Simulation summary

When Mo4O9 in P3m1 is calculated with r²SCAN+rVV10, the volumetric mass density is 4.29 g cm⁻³, the energy above the convex hull of competing phases is 247 meV atom⁻¹ and the crystal binding energy relative to isolated atoms is 5.71 eV/atom. We ran r²SCAN+rVV10 on HfNBr in Pmmn and found that its modulus of elasticity in shear is 33 GPa and its E is 79 GPa. When TlBiF4 in P3121 is calculated with DFT-PBE, the formation enthalpy is -2.21 eV/atom. We ran DFT-PBE on LiCa in Cmcm and found that its volumetric mass density is 1.22 g cm⁻³, its energy above the convex hull of competing phases is 43 meV atom⁻¹, its crystal binding energy relative to isolated atoms is 1.73 eV/atom and its N(EF) is 0.81 per eV per atom. We ran DFT-r2SCAN on Nb(BF4)F4 in Imm2 and found that its net magnetization is 0.00 μB/atom. When CsRbO in R-3m is calculated with vdW-DF3-opt2, the calculated ΔE (lowest direct gap − fundamental gap, free-standing 1L) is 0.36 eV, the isolated-layer ionization energy IE (work function if metallic) is 2.05 eV, the work function difference ΔΦ between the two faces of a free-standing layer is 0.35 eV, the calculated bandgap difference ΔEg (isolated layer minus bulk crystal) is -0.55 eV and the areal magnetization of an isolated monolayer is 0 μB per nm². We ran r²SCAN+rVV10 on YMnAl in Imma and found that its formation enthalpy is -0.38 eV/atom. We ran r²SCAN+U+rVV10 on KVWCl6 in P-6 and found that its largest atomic magnetic moment is 2.42 μ_B, its magnetisation μ0M is 0.00 T and its lowest energy among non-FM spin configurations, referenced to FM is -167 meV per magnetic atom.